Computed values

Crystal; Symmetry; Theory; Result
Sc3HfZr; C2/m, #12; DFT (r2SCAN); "imaginary dielectric function ε_2 (interband only) at 0.5 eV 65; imaginary dielectric function ε_2 (interband only) at 0.75 eV 42; imaginary dielectric function ε_2 (interband only) at 1 eV 29; imaginary dielectric function ε_2 (interband only) at 1.25 eV 27; imaginary dielectric function ε_2 (interband only) at 1.5 eV 24; imaginary dielectric function ε_2 (interband only) at 2 eV 21"
Sr2B2O5; P-1, #2; DFT (r2SCAN); "⟨q_Bader⟩(Sr) 1.66 e; ⟨q_Bader⟩(B) 2.40 e; ⟨q_Bader⟩(O) -1.62 e"
C16H16Se2; P2_1/c, #14; r2SCAN+rVV10; "electric field gradient V_zz at Se -59.5 ×10²¹ V/m²; EFG asymmetry (Se) 0.46"
Rb2Tl2Se2S; C2/m, #12; r2SCAN+rVV10; "mean energy of the filled selenium 4p states measured from the valence band edge -2.09 eV; n(S 3p) per atom summed over filled states 4.8; mean energy of the filled sulfur 3p states measured from the valence band edge -2.04 eV"
TlAg2VS4; I-42m, #121; DFT (r2SCAN); "closest V–S contact distance 2.16 Å; closest Ag–S contact distance 2.56 Å; closest Tl–S contact distance 3.15 Å"
YAu2Al; P6_3/mmc, #194; DFT (r2SCAN); cell volume per atom 20.1 Å3/atom
Cu4Ag3; I4/mmm, #139; DFT (r2SCAN); "⟨q_Bader⟩(Cu) 0.03 e; ⟨q_Bader⟩(Ag) -0.03 e"
MnGaAm2O6; P2_1/c, #14; r2SCAN+U; cell volume per atom 11.8 Å3/atom
K3NdHo2S6; C2/m; r2SCAN+rVV10; cell volume per atom 25.9 Å3/atom
LaPt2Ge3; I4/mmm, #139; DFT (r2SCAN); "bare intraband plasma frequency ħω_p 4.08 eV; minimum unscreened ħω_p over polarizations 3.06 eV; lowest plasmon energy ħω_pl 14.50 eV; opaque-surface solar absorptance α_sol 46 %; visible light transmission (VLT) through a 10 nm film 31 %; bandwidth of hyperbolic dispersion 0.00 eV"
Co3RuIr4; P4/mmm, #123; DFT (r2SCAN); "closest Co–Ir contact distance 2.57 Å; closest Ru–Ir contact distance 2.67 Å"
CaThH4; P4/mmm, #123; DFT (r2SCAN); "Drude plasma energy ħΩ_p 3.71 eV; rms electron group velocity at E_F 5.39 ×10⁵ m/s; λ × ρ_0 19.8 ×10⁻¹⁶ Ω m²; lowest plasma frequency ω_p 3.13 eV; maximum plasma frequency 4.66 eV; resistivity–mean free path product along the best axis 12.7 ×10⁻¹⁶ Ω m²"